Calculated properties

Crystal  System  Functional  Si-O distance (bond to the leaving group) [Å]  Magnitude of the imaginary frequency [cm-1]  Si-O distance (forming bond) [Å]  Angle between the forming bond and the bond to the leaving group [degrees]
first transition state of Si-O bond breaking in the wet etching of SiO2 by aqueous OH⁻ (cluster model Si(OSiH3)F2-OSiH3)  4 further explicit waters, etchant at 1 mol/L, associative path; at this point: Si-O forms and H transfer  B3LYP-D4/C-PCM  1.610  234  2.355  83